First-principles data

crystal, system, functional, remark, result
underdense amorphous InGaZnO4 of density 5.24 g/cm³, "O atom (bonded to 2 In and 1 Ga at 1.81 to 2.07 Å), defect-free, melt-quenched sample 4", HSE06 on r2SCAN geometries, such values missed their lab check; a learned potential made the glass, ¹⁷O quadrupolar coupling constant C_Q 5.43 MHz
amorphous ternary oxide containing indium and zinc in a mole ratio of 2 to 1, "O atom (bonded to 3 In and 1 Zn; 3.80 Å from the defect) at interstitial H (charge -1; as H on metal; nearest metals In at 1.8 Å, In at 2.1 Å, In at 2.7 Å, Zn at 3.1 Å and Zn at 3.4 Å)", LAK on r2SCAN geometries, such values missed their lab check; a learned potential made the glass; usually not the lowest form at this charge, ¹⁷O quadrupolar coupling constant C_Q -3.67 MHz
amorphous Ga2O3, "O atom (bonded to 3 Ga; 2.89 Å from the defect) (the higher in coupling of 2 such) at an O vacancy (charge 0; the missing O was bonded to 4 Ga; nearest metals Ga at 1.4 Å, Ga at 2.0 Å, Ga at 2.1 Å, Ga at 2.2 Å and Ga at 3.4 Å)", DFT-r2SCAN, such values missed their lab check; a learned potential made the glass, ¹⁷O quadrupolar coupling constant C_Q 5.69 MHz; asymmetry η_Q of the quadrupole coupling tensor 0.62
amorphous ternary oxide containing indium and gallium in a mole ratio of 1 to 2, "O atom (bonded to 1 In and 3 Ga; to 1 In and 2 Ga without the defect; 3.75 Å from the defect) at an O vacancy (charge +2; the missing O was bonded to 2 In and 2 Ga; nearest metals In at 2.1 Å, Ga at 2.4 Å, Ga at 2.5 Å, In at 2.5 Å and Ga at 3.6 Å)", DFT-r2SCAN, such values missed their lab check; a learned potential made the glass, ¹⁷O quadrupolar coupling constant C_Q 2.72 MHz; asymmetry η_Q of the quadrupole coupling tensor 0.55
a-In–Ga–Zn–O with cation ratio In:Ga:Zn = 1:3:6, "O atom (bonded to 1 Ga and 2 Zn at 1.78 to 1.97 Å), defect-free, melt-quenched sample 2", r2SCAN with semicore states, such values missed their lab check; a learned potential made the glass, ¹⁷O quadrupolar coupling constant C_Q 4.74 MHz
amorphous ternary oxide containing indium and zinc in a mole ratio of 1 to 3, "O atom (bonded to 2 In and 2 Zn at 2.01 to 2.32 Å), defect-free, melt-quenched sample 1", r2SCAN with semicore states, such values missed their lab check; a learned potential made the glass, ¹⁷O quadrupolar coupling constant C_Q 3.30 MHz
a-In–Ga–Zn–O with cation ratio In:Ga:Zn = 4:2:3, "O atom (bonded to 2 In and 1 Ga; to 2 In, 1 Ga and 1 Zn without the defect; 2.27 Å from the defect) at an O vacancy (charge +2; the missing O was bonded to 2 In, 1 Ga and 1 Zn; nearest metals Zn at 2.0 Å, In at 2.3 Å, In at 2.4 Å, Ga at 2.5 Å and Ga at 2.7 Å)", DFT-r2SCAN, such values missed their lab check; a learned potential made the glass, ¹⁷O quadrupolar coupling constant C_Q 5.18 MHz; asymmetry η_Q of the quadrupole coupling tensor 0.26
amorphous ternary oxide containing indium and gallium in a mole ratio of 1 to 1, "O atom (bonded to 1 In and 3 Ga; 2.67 Å from the defect) at interstitial H (charge +1; as a hydroxyl; nearest metals Ga at 2.4 Å, Ga at 2.5 Å, In at 2.5 Å, In at 2.6 Å and Ga at 3.1 Å)", HSE06 on r2SCAN geometries, such values missed their lab check; a learned potential made the glass, ¹⁷O quadrupolar coupling constant C_Q 2.39 MHz